DFT results

compound; symmetry; system; functional; result; lab value
Re2AlB2; Cmmm, no. 65; (110) facet, 11.7 Å thin film; DFT-PBEsol; γ_surf 3.09 J m⁻²; -
hexagonal close-packed Li; -; -; DFT-PBEsol; "lattice parameter a 3.073 Å; cell parameter along the c axis 4.991 Å"; a = 3.111 Å (alpha, hcp (Mg type), below 72 K)